DFT results

With r2SCAN+rVV10, we obtain for monolayer MoSi2N4 on VN(100) a work of adhesion W_adh for rigid separation of 0.440 J m-2, an interfacial spacing of 3.18 angstrom, a work function Φ of the contact of 3.792 eV and a vacuum level change (sheet-covered minus bare surface) of -0.173 eV.
With r2SCAN+rVV10, we obtain for the Sr2Ge(001) (Pnma)/TiO2(112) (I4_1/amd) interface a W_sep of 1.07 J m-2, a minimum distance across the interface d_min of 2.41 angstrom and a dipole potential step across the interface of -2.63 eV.
With r2SCAN, we obtain for SiGe(110) with a Ru overlayer a γ_int of 0.43 J m-2.
With r2SCAN with hybrid band edges, we obtain for a-Sc0.8Zr0.2O0.97N0.42/4H-SiC (remark: a learned potential made the glass) a VBO (barrier for holes from 4H-SiC into Sc0.8Zr0.2O0.97N0.42) of 1.074 eV.